Computed values

Q: What does DFT (r2SCAN) give for GeSiO4 (space group P3_121)?
A: The formation energy per atom is -2.36 eV atom⁻¹.

Q: What does DFT (r2SCAN) give for a neutral Pd vacancy defect in L21 ScPd2Al (at the Pd-rich extreme)?
A: The energy of formation is 1.51 eV.

Q: What does r²SCAN+rVV10 give for Y2Ag2InSn (space group P3m1)?
A: The net magnetic moment μ is 0.00 μB/atom.

Task: estimate the DFT (r2SCAN) result for DyMg2Cu9 (space group P6_3/mmc).
Answer: bulk elastic modulus 114 GPa

Task: estimate the DFT (r2SCAN) result for Mn5Co4Al9 (space group C2/m).
Answer: maximum local moment m_max 3.04 μB, magnetization 0.66 T, absolute DOS spin polarization at EF 13 % and energy gain of the FM state over the most stable alternative spin configuration 7.4 meV per magnetic atom

Task: estimate the DFT (r2SCAN) result for the (331) Ga7AlSb8 surface (space group F-43m) (remark: may be polar).
Answer: surface energy per unit area 0.71 J/m²

Task: estimate the r²SCAN+rVV10 result for PrSeF (space group P4/nmm) (remark: 4f moments left out).
Answer: net magnetic moment μ 0.00 μB/atom

Q: What does DFT (r2SCAN) give for the (101) ErFeIr surface (space group Imma)?
A: The O adsorption energy (r2SCAN) is -1.94 eV, the N adsorption energy (r2SCAN) is -0.89 eV and the E_ads(N) − E_ads(O) (r2SCAN) is 1.046 eV.

Task: estimate the hybrid DFT (HSE06) result for Ba2Cd(BO3)2 (space group C2/m).
Answer: computed smallest valence-to-conduction band separation at the same k-point 5.04 eV

Q: What does DFT (r2SCAN) give for CaAu3Sn2 (space group Pnma)?
A: The formation energy per atom is -0.41 eV atom⁻¹.

Task: estimate the band alignment in G0W0 (on r²SCAN's bands) result for the (0001) ilmenite NaBiO3 surface (space group R-3).
Answer: IP (G0W0) 7.08 eV, EA (G0W0) 4.02 eV, E_CBM − E(H⁺/H₂) at pH 7 (G0W0, vacuum energy scale) 0.00 eV, E(O2/H2O) − E_VBM (G0W0, pH 7) 1.83 eV and G₀W₀ minimum band-edge margin for overall water splitting at neutral pH on the lowest-energy surface 0.00 eV

Q: What does r²SCAN+rVV10 give for WTeO6 (space group P2_1/c)?
A: The rigidity modulus is 113 GPa and the Young's modulus of elasticity is 239 GPa.

Task: estimate the DFT (r2SCAN) result for Sc3PtCu2 (space group P-3m1).
Answer: rms Fermi velocity 4.66 10⁵ m/s, Drude plasma frequency for E ∥ a 4.29 eV, plasma frequency along the b axis 4.29 eV and c-axis plasma frequency 4.24 eV

Q: What does r²SCAN+rVV10 give for Pb5Bi4 (space group C2/m)?
A: The bulk elastic modulus is 42 GPa.

Task: estimate the r²SCAN+rVV10 result for the (111) Sc3InS surface (space group Pnma).
Answer: surface energy per unit area 1.29 J/m²

Task: estimate the r²SCAN+rVV10 result for Li2Ti2Sb2O (space group I4/mmm).
Answer: calculated density 4.96 g/cc, E_compound − E_competing phases -14 meV/atom, E_coh per atom 4.38 eV atom⁻¹ and total density of states (TDOS) at EF 0.04 per eV per atom

Task: estimate the DD-r²SCANH with spin-orbit coupling result for KLaSiO4 (space group Pnma).
Answer: excess of the smallest direct bandgap over the fundamental bandgap at the DD-r2SCANH level 0.01 eV

Task: estimate the r²SCAN+U+rVV10 result for V2O3(OH)2 (space group C2/m).
Answer: rigidity modulus 36 GPa and Young's modulus of elasticity 94 GPa

Q: What does hybrid DFT (HSE06) give for ilmenite FeTiO3?
A: The computed Eg is 2.31 eV.

Q: What does DFT (r2SCAN) give for the (10-11) TiP-type HfP surface?
A: The surface energy per unit area is 1.66 J/m².

Q: What does hybrid DFT (HSE06) give for Pb5Sb3O12F (space group P6_3/m)?
A: The computed Eg is 3.74 eV.

Q: What does r²SCAN+rVV10 give for Nb3VTe8 (space group P-6m2)?
A: The volume is 27.1 Å³ per atom.

Q: What does DFT (r2SCAN) give for the (101) Zn2FeV3O11 surface (space group P-1)?
A: The surface energy per unit area is 0.61 J/m².

Task: estimate the r²SCAN+rVV10 result for AlN (space group F-43m).
Answer: bulk elastic modulus 212 GPa
When AlN (wurtzite, P63mc) is measured, the bulk modulus is 210 GPa (derived from measured elastic constants).

Q: What does the study of doping limits (r²SCAN, against HSE06's band edges) give for chalcopyrite MgSiAs2 (space group I-42d)?
A: The n-type Fermi-level limit below EC is 0.08 eV, the VBM-referenced Fermi energy at the hole-doping limit is 0.04 eV and the lower of the n-type and p-type doping limits is 0.04 eV.

Task: estimate the G0W0 with the Bethe-Salpeter equation (from r²SCAN) result for HfGe2O6 (space group C2/c).
Answer: computed optical energy gap from BSE on top of G0W0 6.14 eV, lowest G₀W₀-BSE excitation energy at Q = 0 6.17 eV and computed electron–hole binding energy counted in the optical gap E_opt 0.81 eV

Task: estimate the PET-MAD result for the (110) chalcopyrite CuGaTe2 surface (space group I-42d).
Answer: adsorption energy of intact H2S from a machine-learned potential, with geometries optimized by the same potential -0.70 eV

Q: What does DFT-PBEsol give for Sc5Se8 (space group C2/m)?
A: The bulk elastic modulus is 45 GPa.

Q: What does DFT (r2SCAN) give for MoAs (space group P-6m2)?
A: The computed Eg is 0.00 eV.

Task: estimate the r²SCAN+rVV10 result for MnGe2Se4 (space group C2/m).
Answer: formation energy per atom -0.44 eV atom⁻¹

Q: What does DFT (r2SCAN) give for the (111) Nb6IrGa surface (space group Pm-3)?
A: The surface energy per unit area is 2.44 J/m².

Q: What does DFT (r2SCAN) give for V6CoSi (space group Pm-3)?
A: The maximum local moment m_max is 0.78 μB, the magnetization is 0.00 T, the absolute DOS spin polarization at EF is 0.00 % and the energy gain of the FM state over the most stable alternative spin configuration is -6.6 meV per magnetic atom.